Calculated properties

formula	symmetry	system	functional	remark	ω_max(Γ) [cm⁻¹]
Zn₂La₂AsSbO₂	P4mm	+2.4% biaxial strain in (001), no Poisson relaxation	DFT-r2SCAN	without LO-TO splitting	388
CuMgO₂	Cmme	-	DFT-r2SCAN	without LO-TO splitting	545
PbSn₂Fe₃	P6̄m2	-	MACE-MPA-0 (machine-learned potential)	without LO-TO splitting	183
Zn₂Li₂Ca	I4/mmm	-	DFT-PBEsol	without LO-TO splitting	372
NiAs-type SnAu	-	uniaxial ε_[11̄00] = +3%, ε⊥ = 0	DFT-r2SCAN	without LO-TO splitting	154
SrRu2GeAs	I4mm	+1% biaxial strain in the (001) plane	DFT-PBEsol	without LO-TO splitting	276
TiLi₂F₆	P3̄1m	-	r2SCAN+D3(BJ)	without LO-TO splitting	611
Ba2Ca2As2O	I4/mmm	-	SOGGA	without LO-TO splitting	336
SnAlMg₂	I4/mmm	-	DFT-PBEsol	without LO-TO splitting	240
LaCu4In	Cmmm	-	PET-OMAD-S (machine-learned potential)	without LO-TO splitting	226
RuMo2Al	Ama2	-	PET-MAD-S 1.6 (machine-learned potential)	without LO-TO splitting	340
Pb₃SnF₄Br₄	Cm	uniaxial ε_[010] = +1.6%, ε⊥ = 0	r2SCAN+rVV10	without LO-TO splitting	357